Calculated properties

| Formula | Case | Functional | Remark | Vibrational frequency in the harmonic approximation [cm-1] |
|---|---|---|---|---|
| Si(001)-2×1 surface without adsorbates | band of the Si-O stretch of OH bonded to Si (mixed with the motion of the slab's own bonds; bend of OH bonded to Si; the higher in wavenumber of 2 such; one mode per cell) at the reacting site after the step H2O(g) → OH* + H* (at the two atoms of one dimer (bare Si and bare Si)), supercell cross-section 2.4 nm² | rev-vdW-DF2 | the product may have lower forms | 856 |